Calculated properties

HSE gives LaCO in C2/m a calculated widest gap in the density of states around EF of 4.488 eV and a calculated HOMO-LUMO gap of 4.488 eV.
rVV10 gives a P_As center (site 1 of 3) in SbAs3Te6 in P21/m, #11 (site fraction 1/12) a substitution energy E_sub of 0.4 eV.